Calculated properties

crystal & space group & case & functional & remark & result \\
\hline
ordered RbNaSe₀.₅Te₀.₅ & P4mm & constrained to the Cs₂Na₂SeTe lattice & HSE06 hybrid DFT & - & calculated band gap 2.5 eV \\
BeHgSn2As4 & I-4 & - & rSCAN & doubtful: it includes the strain energy of another functional's geometry & energy of formation -0.1 eV per atom \\
Al₃AsBi₃Ga & P3m1 & - & MACE-MPA-0 (machine-learned potential) & - & elastic constant C44 16.83 GPa; Poisson's ratio (Hill average) 0.334; longitudinal speed of sound in a polycrystal 3.505 km/s; transverse speed of sound in a polycrystal 1.751 km/s; elastic Debye temperature 185.9 K \\
ordered Ga₀.₂Al₀.₈P₀.₄As₀.₆ & I4̄m2 & - & HSE06 hybrid DFT & - & calculated smallest direct gap 2.284 eV \\
In3Tl3AlAs7 & R3m & - & MACE-MPA-0 (machine-learned potential) & - & bulk modulus 49 GPa \\
omega-phase Nb & - & +1.5% strain applied along the [11̄00] axis & WC & - & density of states within about 0.2 eV of the Fermi level 0.942 states/eV per atom; mean Fermi velocity 4.496 10⁵ m/s; energy relative to the unstrained cell 1.853 meV/atom; uniaxial stress, positive in tension 2.434 GPa \\
LiNbO3-type LiO₃Ta & - & - & r2SCAN+D3(BJ)-ATM & without LO-TO splitting & top optical phonon 921 cm⁻¹ \\
GaLiS₄Zn₂ & I4̄2m & - & r2SCAN0 & - & volume 20 Å³ per atom \\
FMgO₄Ru & C2/m & - & DFT (PBEsol) & - & density of states within about 0.4 eV of the Fermi level 0.501 states/eV per atom; spin polarisation near the Fermi level 39.11 %; largest spin moment on one atom 0.401 μB \\
α-Bi₂O₃ & - & under biaxial strain of +1.6% in the (001) plane & DFT (PBEsol) & - & energy relative to the unstrained cell 3.049 meV/atom; mean in-plane stress, positive in tension 1.767 GPa \\
ScSb2O4Cl & P4/mmm & - & SCAN+rVV10 & - & calculated smallest direct gap 1.838 eV \\
Ba₂Mn₂O₈Sr & R3̄m & - & MACE-MPA-0 (machine-learned potential) & without LO-TO splitting & top optical phonon 839 cm⁻¹ \\
Mg2CdZnS4 & P3m1 & - & PET-OMat-S (machine-learned potential) & - & lowest optical phonon at the zone centre (negative if imaginary) 41.00 cm⁻¹; mean lattice thermal conductivity at 300 K 8.019 W/(m K); lattice thermal conductivity across the c axis at 300 K 9.442 W/(m K); lattice thermal conductivity along the c axis at 300 K 5.173 W/(m K); mean lattice thermal conductivity at 300 K with a single isotope of each element 8.289 W/(m K) \\
BHf₃In & Pm3̄m & - & optPBE-vdW & - & energy of formation -0.3 eV per atom \\
CNVW₃ & Imm2 & under biaxial strain of -3% in the (010) plane & DFT (PBEsol) & - & density of states within about 0.2 eV of the Fermi level 0.391 states/eV per atom; energy relative to the unstrained cell 55.59 meV/atom; mean in-plane stress, positive in tension -27.28 GPa \\
ordered SrRu₂Si₁.₅Ge₀.₅ & Amm2 & under 7.5 GPa & r2SCAN meta-GGA & - & longest distance from Ru to its first shell of neighbours 2.425 Å; change in volume -7.418 % \\
C₅NbSi₃Ta & P3m1 & under 6 GPa & r2SCAN meta-GGA & - & change in volume -2.704 % \\
Al₂BiLaO₆ & R3 & - & r2SCAN+D4 & - & energy of formation -3.0 eV per atom \\
Ba₂GaNbO₆ & Fm3̄m & under biaxial strain of -3% in the (111) plane & r2SCAN+D3(BJ)-ATM & - & lowest optical phonon at the zone centre (negative if imaginary) 130.1 cm⁻¹; mean electronic relative permittivity 4.709; long-wavelength refractive index (mean over directions) 2.170; birefringence (extraordinary less ordinary index) 0.024 \\
C₂MoSiTa₂ & I4mm & - & MACE-MPA-0 (machine-learned potential) & - & volume 13 Å³ per atom \\
RuCu2Ti & F-43m & - & DFT (PBEsol) & without LO-TO splitting & top optical phonon 234 cm⁻¹ \\
Cl₆NaSrTl & P312 & - & mTASK & - & calculated smallest direct gap 3.361 eV \\
Hf₃Te₂ & I4/mmm & - & HSE06+D3(BJ) & - & lowest optical phonon at the zone centre (negative if imaginary) 70.59 cm⁻¹ \\
ordered In₀.₇₅Ga₀.₂₅Bi & I4̄2m & - & PET-OMat-S (machine-learned potential) & metallic, and in good metals electrons carry most of the heat; the lattice part leaves out scattering by electrons, so may be too high & mean lattice thermal conductivity at 300 K 4.414 W/(m K); lattice thermal conductivity across the c axis at 300 K 4.596 W/(m K); lattice thermal conductivity along the c axis at 300 K 4.051 W/(m K); mean lattice thermal conductivity at 300 K with a single isotope of each element 4.417 W/(m K) \\
ordered Ga₀.₅Al₀.₅BAsP & Pm & - & HSE06 hybrid DFT & - & energy of formation -0.2 eV per atom \\
CdCl₆Nb₂ & C2/m & - & r2SCAN+D3(BJ)+SOC & - & volume 22 Å³ per atom \\
Si₂Ti₂W & P4/mbm & - & SevenNet-0 (machine-learned potential) & - & elastic constant C44 82.97 GPa; Poisson's ratio (Hill average) 0.340; longitudinal speed of sound in a polycrystal 5.847 km/s; transverse speed of sound in a polycrystal 2.876 km/s; elastic Debye temperature 389.8 K \\
Ag₂CaIn & Fm3̄m & under 1.5 GPa & DFT-LDA & - & volume 19 Å³ per atom \\
Ba₂LaNbO₆ & R3̄ & under biaxial strain of +0.8% in the (0001) plane & r2SCAN meta-GGA & - & calculated band gap 3.7 eV \\
FrAuSe & Cmcm & on the lattice of FrAuS & HSE06 hybrid DFT & - & calculated band gap 2.2 eV \\
Au₃CoNi₂O₆ & C2/m & - & GAM & not the ground state & net moment 0.2 μB per atom \\
Cu₄NbZn & F4̄3m & - & DFT (PBEsol) & - & Drude plasma energy (mean over directions) 3.318 eV; resistivity times mean free path, ρλ (mean over directions) 13.15 10⁻¹⁶ Ω m²; Poisson's ratio (Hill average) 0.337; longitudinal speed of sound in a polycrystal 5.301 km/s; transverse speed of sound in a polycrystal 2.631 km/s; elastic Debye temperature 375.5 K \\